Calculated properties

Q: What does r2SCAN+rVV10 give for polar orthorhombic (Pca21) ZrO2 with Al on 12.5% of the cation sites and compensating vacancies on 3.12% of the O sites, with the dopants filling adjacent cation planes in turn, normal to the polar phase's b axis (stress-free, Zr28Al4O62 cell) (remark: the polar phase is strongly distorted)?
A: The density ρ is 5.713 g cm⁻³ and the effective polar phonon frequency is 246 cm-1.

Q: What does HSE06 on r2SCAN geometries give for an O atom (bonded to 2 In and 2 Zn; 3.35 Å from the defect) at an O vacancy holding one H (charge +1; as H on metal; the missing O was bonded to 1 In and 3 Zn; nearest metals Zn at 1.9 Å, In at 2.1 Å, Zn at 2.3 Å, Zn at 2.8 Å and Zn at 3.2 Å) in amorphous indium zinc oxide with an atomic In:Zn ratio of 1:3 (remark: such values missed their lab check; a learned potential made the glass)?
A: The ¹⁷O NMR quadrupolar coupling parameter C_Q is 3.11 MHz.

Task: estimate the DFT (PBEsol) result for the Σ77 (8-23)[11-2] symmetric tilt grain boundary in diamond-cubic Si (remark: not checked against measurements).
Answer: grain-boundary energy, γGB 0.676 J m-2

Task: estimate the harmonic transition-state theory on optB88-vdW//rev-vdW-DF2 result for Ta(CH3OH)(CH3O)N* dissociation into Ta(CH3O)N* + CH3OH* on the nitrogen-terminated (10-11) surface of ε-TaN (remark: the same calculation in rev-vdW-DF2 missed its lab check on barriers; the barrier may be far too high, as the path may not begin at the reactant's lowest pose).
Answer: decadic logarithm of the forward rate coefficient in s⁻¹ at 200 °C 6.7, decadic logarithm of the forward rate coefficient in s⁻¹ at 300 °C 8.1, decadic logarithm of the forward rate coefficient in s⁻¹ at 400 °C 9.0 and lg(k_rev/s⁻¹) at 300 °C, site-normalised, unit coverages 6.0

Q: What does r2SCAN+rVV10 give for wurtzite AlN alloyed with Sc at 16.7% of cation sites, with Sc filling contiguous (0001) planes in turn (fully relaxed Al40Sc8N48 supercell)?
A: The piezoelectrically stiffened longitudinal sound velocity along the c axis is 10.18 km s⁻¹.

Q: What does rev-vdW-DF2 give for the reaction cyclo[CCH(O)CH2CHCHCH]* → cyclo[CCH(O)CHCHCHCH]* + H* on Ru(10-11)?
A: The breaking C-H bond distance at the TS is 1.35 Å, the magnitude of the imaginary frequency at the transition state in the rigid-slab approximation is 411 cm-1, the net QTAIM charge on the adsorbate in the transition state is -1.08 e and the zero-point energy correction to the forward activation energy is -0.13 eV.

Q: What does HSE06 ΔSCF give for an O atom (bonded to 2 Hf at 2.04 to 2.17 Å and 1 In at 2.32 Å; 0.3 Å into the amorphous In2O3 from the interface) in a stack of amorphous HfO2 on amorphous In2O3 (remark: atoms' shifts narrowly missed their lab check; one small model of the interface)?
A: The O 1s BE shift (reference: mean peak position inside the amorphous In2O3 film) is -0.24 eV.

Q: What does DFT (PBEsol) give for polar o-Hf0.5Zr0.5O2 with 6.25% of the cations replaced by Al and 1.56% of the O sites left vacant as compensation ((001) film with εxx = εyy = 0% in the film plane, one quasirandom Hf15Zr15Al2O63 supercell, monodomain, index 1 for the long axis, index 3 for the polarization direction relative to fluorite) (remark: not checked against measurements)?
A: The elastic tensor component C44 is 63 GPa, the elastic tensor component C55 is 53 GPa and the elastic tensor component C66 is 96 GPa.

Q: What does r2SCAN+rVV10 on rescaled rev-vdW-DF2 geometries give for substitutional Br at the Rh site 4.3 Å below the Al/Rh-terminated RhAl(110) surface (remark: the same calculation in rev-vdW-DF2 missed its lab check on pure metals)?
A: The E_sub (Br from HBr(g) − ½H2(g), Rh to Rh(s)) is 6.66 eV.

Q: What does r2SCAN+rVV10 give for HfCl4 adsorbed on a full inhibitor layer of aniline (bound by aniline + OH* → C6H6N* + H2O; 3.8 per nm²) on disordered RuO2 layer on Ru(0001), with 3.8 OH per nm² (a model of ruthenium's native oxide) (1.57 nm² surface unit cell) (remark: one patch of a glass that a learned potential made)?
A: The shortest Hf–C distance between the molecule and an inhibitor (Hf in the molecule, C in the inhibitor) is 2.77 Å, the elevation of the precursor's Hf above the highest non-hydrogen atom of the undisturbed layer is 0.6 Å and the net Bader charge on the adsorbed molecule is -0.08 e.

Task: estimate the DD-PBE0 on HSE06 geometries result for substitutional C on the O site in MgO (charge 0, spin 1, about D3d symmetry, nucleus: C with 6 Mg at 2.18 Å, part of the defect and with the most spin).
Answer: ¹³C isotropic hyperfine parameter a_iso 9.48 MHz, dipolar ¹³C hyperfine coupling constant T (A∥ = a_iso + 2T) -33.9 MHz and Voronoi atomic spin population ρ 1.462 electrons

Task: estimate the DFT (LDA) result for wurtzite AlN co-doped with Zn (8.33% of cation sites) and Hf (8.33% of cation sites) ((0001) film, +2% biaxial strain, one Al40Zn4Hf4N48 SQS) (remark: the same calculation in r2SCAN+rVV10 missed its lab check).
Answer: ε∞,⊥ 4.98 and ε∞,∥ 5.29

Q: What does scalar-relativistic Hartree-Fock give for a two-atom system of uncharged Be and I in free space (lowest state found, referenced to the free atoms) (remark: not checked against measurements)?
A: The E_int at R = 1.6 Å is 2.592 eV, the E_int at R = 1.8 Å is -0.740 eV and the E_int at R = 2 Å is -2.053 eV.

Q: What does rev-vdW-DF2//PBE0-D3(BJ) give for the gas-phase reaction Al(CH3CH(CH2)CH3)2(Me-amd) → Al(CH3CH(CH2)CH2)(Me-amd) + CH3CH(CH3)CH3 (Me-amd: N,N'-dimethylacetamidinate) (remark: not checked against measurements)?
A: The reaction enthalpy at 298 K is 85.2 kJ mol⁻¹.

Q: What does r2SCAN+rVV10 give for one Fe atom on freestanding single-layer h-BN with an isolated B monovacancy (remark: this method missed its lab check)?
A: The adsorption energy at the most stable site, relative to the isolated atom (positive = bound) is 8.77 eV, the relative energy of the permeation transition state (reference: isolated atom) is -7.76 eV, the formation energy at the most stable site, referenced to bulk Fe is -3.89 eV, the ΔETS for passing through the sheet (ref. bulk Fe) is -2.87 eV, the most favorable site energy, adatom on the perfect sheet as reference is -8.38 eV and the transition-state energy for passing through the sheet, relative to an adatom on the pristine sheet is -7.36 eV.

Q: What does LAK on r2SCAN geometries give for an O atom (bonded to 2 In, 1 Ga and 1 Zn; 3.57 Å from the defect) at an O vacancy (charge 0; the missing O was bonded to 2 In and 2 Ga; nearest metals Ga at 1.7 Å, In at 1.8 Å, In at 2.4 Å, Ga at 2.5 Å and In at 3.3 Å) in low-density amorphous InGaZnO4 (5.53 g/cm³) (remark: such values missed their lab check; a learned potential made the glass)?
A: The ¹⁷O NMR quadrupolar coupling parameter C_Q is 3.50 MHz.

Q: What does harmonic transition-state theory on optB88-vdW//rev-vdW-DF2 give for breakdown of CNH already adsorbed on Si-terminated TaSi2(10-12) into NH* and adsorbed C (remark: the same calculation in rev-vdW-DF2 missed its lab check on barriers; the barrier may be far too high, as the path may not begin at the reactant's lowest pose)?
A: The decadic logarithm of the forward rate coefficient in s⁻¹ at 200 °C is 2.2, the decadic logarithm of the forward rate coefficient in s⁻¹ at 300 °C is 4.2 and the decadic logarithm of the forward rate coefficient in s⁻¹ at 400 °C is 5.6.

Q: What does RPBE ΔSCF on r2SCAN+rVV10 geometries give for a C atom (bonded to O and 2 C, and to Rh of the surface; C-O 1.36 Å, C-C 1.47 to 1.51 Å, C-surface Rh 2.16 Å) of intact adsorbed acetylacetone (enol) on pristine Rh(111) (surface concentration Γ = 1.01 nm⁻²) (remark: its lab check passed, but had no case like this)?
A: The carbon 1s electron binding energy below the Fermi level after calibration against a single experimental peak is 285.17 eV.

Q: What does r2SCAN+rVV10 give for planar-constrained hexagonal h-AlN with 12.5% of the cations replaced by Ca and 12.5% by Ge (zero stress, one Al36Ca6Ge6N48 special quasirandom structure (SQS))?
A: The mean atomic charge of Al from Bader analysis is 2.51 e, the mean atomic charge of Ge from Bader analysis is 2.09 e, the mean atomic charge of Ca from Bader analysis is 1.40 e and the mean atomic charge of N from Bader analysis is -2.32 e.

Q: What does DFT (r2SCAN) give for a substitutional S atom in diamond (C) (net charge +2 e)?
A: The S off-centering distance d_off is 0.00 Å.

Q: What does HSE06-D3(BJ)//r2SCAN+rVV10 give for the etch step (*N)SiF3 + H(g) → *NH + SiF3(g) (H• breaking the last Si-N back bond, from the N side; once the site has reacted with 2 HF) on amorphous Si3N4 with F and NH surface densities of 4.3 and 4.3 nm⁻², respectively (at a site with one Si that starts bonded to F at 1.57, F at 1.58, F at 1.58 and N at 1.67 Å, whose 1.67 Å bond breaks, 1.16 nm² cell) (remark: this method missed its lab check on barriers; a lower path may exist; its edge-sharing tetrahedra may be unusually reactive; one patch of a glass that a learned potential made; one site of one small amorphous model; semilocal DFT tends to lower or remove radicals' barriers; the surface is metastable, as it has a lower form)?
A: The barrier height ΔE‡ above the adsorbed pre-reaction complex is 1.30 eV, the transition-state energy minus the sum of the isolated reactant energies is 1.24 eV, the energy barrier for the back reaction from the adsorbed product complex is 1.40 eV and the effective barrier (largest energy rise from an earlier to a later state along the pathway, including desorption) is 1.30 eV.

Task: estimate the B2GP-PLYP-D3(BJ)//ωB97X-D3(BJ) result for the SnF(NH2)⁻ + NH2 channel of dissociative attachment to SnF(NH2)2 in the gas phase (remark: not checked against measurements).
Answer: thermochemical threshold at 0 K 0.54 eV

Q: What does r2SCAN+rVV10 give for the reaction Sr-O + H2O → Sr-OH + H-O of one molecule with one Sr-O bond in non-crystalline SrTiO3 (for cleavage of one typical Sr–O bond of length 2.65 Å, Sr center bound to 7 O, departing O bound to 1 Ti and 3 Sr, angles at O of 101°, 116° and 125° to the bond) (remark: a learned potential made the glass; other bonds change too; rough, as the saddle's unstable mode wasn't resolved; a higher saddle may lie on the way)?
A: The ZPE(TS) − ZPE(free gas) − ZPE(empty glass) is 0.03 eV.

Task: estimate the ωB97M-V//ωB97X-D3(BJ) result for gaseous SiF4(NH3) (name: amminetetrafluorosilicon) (remark: not checked against measurements; unsure, as CCSD(T) disagrees).
Answer: first vertical ionization energy 12.97 eV